Calculations on Ba2TeH2 (I4/mmm) with r2SCAN yield an average volume per atom of 27.0 Å³/atom.
Calculations on Nb2TaAsSb2 (Imm2) with PET-OMAD-S (machine-learned potential) yield an average volume per atom of 19.6 Å³/atom.
Calculations on CuAu-ordered AlGaAs2 (P-4m2) (pressure: 2 GPa) with PBEsol yield an average volume per atom of 22.2 Å³/atom.
Calculations on Ge5Si (P3m1) (under uniaxial strain of +1.6% in the [0001] direction) with GFN1-xTB (tight binding) yield an average volume per atom of 24.1 Å³/atom.
Calculations on Ga2CoSe4 (I-42m) with r2SCAN yield an average volume per atom of 23.8 Å³/atom.
Calculations on AlGaB3N5 (R3m) with SevenNet-l3i5 (machine-learned potential) yield an average volume per atom of 7.9 Å³/atom.
With r²SCAN+D3(BJ), we obtain for Sn2O3 (P2_1/c) (-0.75% biaxial strain parallel to (001)) an average volume per atom of 13.7 Å³/atom.
With AM05, we obtain for PdBaS2O6 (C2/c) an average volume per atom of 16.1 Å³/atom.